DFT results

[r²SCAN+rVV10] monoclinic PtNb8S20 in C2/m, monoclinic: shortest S–S distance = 2.06 angstrom, shortest Pt–S bond length = 2.32 angstrom, shortest Nb–S bond length = 2.45 angstrom
[r²SCAN+rVV10] monoclinic KPuBr4 in C2/m, monoclinic: shortest Pu–Br bond length = 2.82 angstrom, shortest K–Br bond length = 3.26 angstrom
[r²SCAN+rVV10] HfSiSe in P4/nmm: shortest Si–Si distance = 2.54 angstrom, shortest Hf–Se bond length = 2.74 angstrom
[r²SCAN+rVV10] triclinic PuPS4 in P-1, triclinic: shortest P–S bond length = 2.00 angstrom, shortest Pu–S bond length = 2.78 angstrom